AgCdAlS3 (Cm, monoclinic) by PBEsol (remark: doubtful) -> mean electronic relative permittivity 6.389, long-wavelength refractive index (mean over directions) 2.528
Mg4GeSe5 (I4/m, tetragonal), +0.5% biaxial strain in the (001) plane by HSE06 -> calculated smallest direct gap 1.746 eV